DFT results

With r²SCAN+rVV10, we obtain for the reaction Si-CH3 + H2O → Si-OH + CH4 of one molecule with one Si-CH3 bond in hydrogenated amorphous silicon carbonitride (SiCN:H) with 39% H (modelled as Si36N22C28H54) (at one 1.87 Å bond picked as typical, with the attacked Si bonded to 1 H and 3 C, and the leaving C to 3 H and 1 Si at angles of 105°, 113° and 114° to the bond) (remark: this method missed its lab check on reaction energies; the glass is a bond-switching model) a reaction free energy ΔG (T = 25 °C, p = 1 bar for each gas, byproduct desorbed into the gas) of -1.21 eV, a reaction free energy ΔG (T = 400 °C, p = 1 bar for each gas, byproduct desorbed into the gas) of -1.14 eV and a reaction free energy ΔG (T = 900 °C, p = 1 bar for each gas, byproduct desorbed into the gas) of -1.04 eV. With PBEsol + Boltzmann transport with a constant mean free path, we obtain for Ta3Ga2 in P4/mbm, tetragonal (r2SCAN structure) (remark: not checked against measurements) an orbital MR (B ⊥ I, Bλ = 100 T nm, three-axis average) of 1.3 %, an orbital MR (B ⊥ I, Bλ = 1000 T nm, three-axis average) of 36 %, a longitudinal orbital MR (three-axis average, field × mean free path = 100 T nm) of 0.31 % and a longitudinal orbital MR (three-axis average, field × mean free path = 1000 T nm) of 6.9 %. With DD-PBE0, we obtain for H_i in low-density a-InGaZnO4 (ρ = 5.53 g/cm³) (168-atom sample no. 5) (remark: a learned potential made the glass; the activation energy is too high, to judge by measurements) a long-range diffusion barrier relative to the most stable site, q = +1 of 1.58 eV. With LDA, we obtain for perovskite-type KTaO3 ((001) film at +2% biaxial strain, space group Amm2, pseudocubic axes a ≤ b) (remark: not checked against measurements) a cell parameter a of 4.036 Å, a cell length b of 4.036 Å, a unit-cell edge length c of 3.923 Å, a volume per formula unit of 63.91 Å3 and a ⟨B–X–B⟩ angle (B = octahedral cation, X = bridging anion) of 174.3 °. Calculations on a 4-atom Au cluster on Ta(110) (lowest form found, unreacted with the surface) with RPBE (remark: the same calculation in r2SCAN+rVV10 missed its lab check) yield an energy gain per atom on clustering of isolated adatoms (positive if clustering is favourable) of -0.09 eV, a detachment energy of one atom to an isolated adatom of -0.10 eV, an excess energy per atom relative to the bulk metal of -1.13 eV, a per-atom atomisation energy of the adsorbed cluster into gas-phase atoms, leaving the clean slab of 3.59 eV and a fragmentation energy into adsorbed clusters of 2 and 2 atoms of -0.09 eV. With rev-vdW-DF2//r²SCAN+rVV10, we obtain for the etch reaction NiCl2(s) + 2 pyridine(g) → NiCl2(py)2(g) (py = pyridine) of bulk NiCl2 in R-3m (remark: only r2SCAN+rVV10 has a lab check's verdict; a structure isn't fully relaxed; another spin state is close in energy) an overall reaction energy, normalized per atom removed of -0.17 eV. Calculations on the reaction OH* + BuSH → SBu* + H2O (BuSH = butanethiol) on w-CoO(0001) with a bridging OH density of 5.7 × 10¹⁴ cm⁻² (Co native oxide model) (1.40 nm² cell) with r²SCAN+rVV10 yield a ZPE correction to the transition-state energy, relative to the separated reactants of 0.01 eV. Calculations on an ordered monolayer of the thiol C8H18S (R-SH → RS* + ½ H2, R = octyl) on clean Pt(111) (5 molecules per nm², 1 per cell) with rev-vdW-DF2 (remark: this kind of calculation missed its lab check; such changes were mostly too negative) yield a Φ_coated − Φ_uncoated of -2.37 eV. Calculations on a carbon atom occupying a phosphorus lattice site in c-boron monophosphide (charge -1, no free-carrier scattering, 1e20 defects/cm³) with HSE06 (partly with r²SCAN force constants) + T-matrix and Boltzmann transport (remark: the same calculation in r2SCAN missed its lab check on dopants that give free carriers; from a small supercell, whose images affect the defect strongly) yield an average phonon-defect relaxation rate 1/τ at 1.5 THz, force-constant change only of 0.00087 ns⁻¹, an average phonon-defect relaxation rate 1/τ at 2 THz, force-constant change only of 0.0037 ns⁻¹, an average phonon-defect relaxation rate 1/τ at 3 THz, force-constant change only of 0.032 ns⁻¹, an average phonon-defect relaxation rate 1/τ at 4 THz, force-constant change only of 0.16 ns⁻¹, an average phonon-defect relaxation rate 1/τ at 6 THz, force-constant change only of 1.6 ns⁻¹ and an average phonon-defect relaxation rate 1/τ at 8 THz, force-constant change only of 7.6 ns⁻¹. Calculations on beta-triniobium octabromide with RPBE//rev-vdW-DF2 (remark: open d shells are described poorly without a U; only collinear orders in a small cell were searched) yield a total magnetic moment per formula unit of 0.00 Bohr magnetons and a highest magnetic moment on any atom of 0.17 Bohr magnetons. With LAK, we obtain for BaAu2Sn2 in P4/nmm (r2SCAN structure) a specific Sharvin conductance, (001) plane of 0.284 ×10¹⁵ S/m², a specific Sharvin conductance, (100) plane of 0.542 ×10¹⁵ S/m², a specific Sharvin conductance, (110) plane of 0.525 ×10¹⁵ S/m², a specific Sharvin conductance, (101) plane of 0.522 ×10¹⁵ S/m² and a specific Sharvin conductance, (111) plane of 0.513 ×10¹⁵ S/m². Calculations on the gas-phase dissociation InMe(NMe2) → InMe + NMe2 with ωB97M-V//ωB97X-D3(BJ) (remark: not checked against measurements) yield a bond strength (BDE, 0 K) of 1.02 eV. Calculations on an O atom (bonded to 1 In, 1 Ga and 1 Zn at 1.85 to 2.12 Å) in amorphous indium gallium zinc oxide with an atomic ratio of In:Ga:Zn = 2:1:3 (defect-free, quenched sample 1) with HSE06 on r²SCAN geometries (remark: such values missed their lab check; a learned potential made the glass) yield a ¹⁷O NMR quadrupolar coupling parameter C_Q of 4.50 MHz. With scalar-relativistic MP2, we obtain for an isolated neutral O–Ca atom pair (lowest electronic state found, relative to the separate atoms) (remark: not checked against measurements) an interatomic potential energy U(r) at r = 0.9 Å of 41.05 eV, an interatomic potential energy U(r) at r = 1 Å of 23.47 eV, an interatomic potential energy U(r) at r = 1.1 Å of 13.27 eV, an interatomic potential energy U(r) at r = 1.2 Å of 6.838 eV, an interatomic potential energy U(r) at r = 1.3 Å of 2.438 eV and an interatomic potential energy U(r) at r = 1.4 Å of -0.608 eV. Calculations on the gas-phase dissociative ionization e⁻ + InMeI2 → InI2⁺ + CH3 + 2 e⁻ with B2GP-PLYP-D3(BJ)//ωB97X-D3(BJ) (remark: not checked against measurements) yield a thermochemical onset at 0 K of 9.75 eV. With LAK + Landauer transport, we obtain for the junction of (110)-oriented bcc tungsten with (0001)-oriented C40-phase NbSi2 (listed from the bottom up, matched at 11:4 surface cells, strained by up to 2.1%, each crystal's close-packed rows turned from the last one's by 11°) (remark: the same calculation in r2SCAN missed its lab check on sharp joins of pure metals; an idealized interface) an area-normalized resistance of 3.06 fΩ m², a mean electron reflectivity seen from the lower W of 72.4 %, a mean electron reflection probability, upper NbSi2 side of 44.5 % and an area-normalized Landauer conductance of 0.1910 ×10¹⁵ S/m². With harmonic transition-state theory on RPBE//rev-vdW-DF2, we obtain for the reaction RuHCl(CO)3* + H* → RuCl(CO)3* + H2* on Al-terminated RuAl(100) a log10 of the forward rate constant in s⁻¹ at 200 °C, per site at unit coverages of -1.6, a log10 of the forward rate constant in s⁻¹ at 300 °C, per site at unit coverages of 0.8, a log10 of the forward rate constant in s⁻¹ at 400 °C, per site at unit coverages of 2.6 and a 300 °C reverse rate constant per site at unit coverages, log10(k/s⁻¹) of 2.3. Calculations on an O atom (bonded to 2 In and 2 Zn; 3.07 Å from the defect) at an O vacancy holding two H (charge 0; as two H on metals; the missing O was bonded to 1 In, 1 Ga and 2 Zn; nearest metals Zn at 1.9 Å, Ga at 1.9 Å, Zn at 2.2 Å, In at 2.8 Å and Ga at 3.4 Å) in amorphous In-Ga-Zn oxide (In:Ga:Zn = 3:1:2) with HSE06 on r²SCAN geometries (remark: such values missed their lab check; a learned potential made the glass) yield a ¹⁷O NMR quadrupolar coupling parameter C_Q of -1.69 MHz. Calculations on one Y atom on free-standing monolayer graphene with a V2 defect singly H-terminated at all 4 rim sites with RPBE on r²SCAN+rVV10 geometries (remark: not checked against measurements) yield a through-plane migration barrier across the sheet from the landing site of 1.62 eV and a penetration barrier through the sheet from the most stable site of 1.91 eV. Calculations on the reaction SiHCH2CHCH2* → SiCH2CHCH2* + H* on Ni/Si-terminated NiSi(111) with r²SCAN+rVV10//rev-vdW-DF2 (remark: the same calculation in rev-vdW-DF2 missed its lab check; the surface itself rearranges; the saddle is mainly another motion than the bond's breaking) yield an activation barrier relative to the adsorbed reactant of 0.73 eV. Calculations on an unsupported (011) nanosheet comprising 8 cationic layers of orthorhombic Pca21-Hf0.5Zr0.5O2 (polar axis c, Hf and Zr in alternate planes, with 1 H2O taken up on each face per 37 Å² cell) with PBEsol on r²SCAN+rVV10 geometries (remark: not checked against measurements; includes the effect of the field from its faces' net charge; it may have no barrier to the lower form; only metastable) yield a slab energy in excess of the bulk crystal and free H2O at 0 K, divided by the total area of both surfaces of 0.880 J m-2 and an energy measured from the monoclinic (P21/c) bulk and a reservoir of free H2O at 0 K of 312.5 meV per cation. With r²SCAN, we obtain for a fluorine atom occupying a carbon lattice site neighboring a phosphorus atom occupying a carbon lattice site in 4H-carborundum (4H polytype, charge +2, on the C site with 4 Si at 1.89 Å) a q_Bader(Si) for one atom 4.2 Å from the defect center of 2.75 e and a q_Bader(C) for one atom 4.4 Å from the defect center of -2.66 e. With RPBE on r²SCAN geometries, we obtain for the γ-line for a rigid shift of 1/6[11-2] on the (111) plane of Cu3Au in Pm-3m, cubic (between atomic planes 2.12 Å apart, under 2% tensile biaxial strain in the plane) (remark: not checked against measurements) a γ_us (normal relaxation only) of 175 mJ/m² and a generalized stacking fault energy (GSFE) at the end of the slip path, relaxed only normal to the fault plane of 139 mJ/m². With r²SCAN ΔSCF, we obtain for an O atom (neighbours Ga at 1.90 Å (which has 3 O), In at 2.14 Å (5 O), In at 2.14 Å (5 O); 2.89 Å from the defect) at interstitial H (charge -1; as H on metal; nearest metals Ga at 1.6 Å, In at 2.5 Å, Zn at 3.3 Å, Zn at 3.3 Å and In at 3.3 Å) in amorphous indium gallium zinc oxide with an atomic ratio of In:Ga:Zn = 2:2:1 (remark: not checked against measurements; a learned potential made the glass; usually not the lowest form at this charge; without the cell's charged background, about 0.2 eV higher per unit of positive charge) an O 1s binding energy relative to the average for oxygen in the defect-free film of -0.41 eV.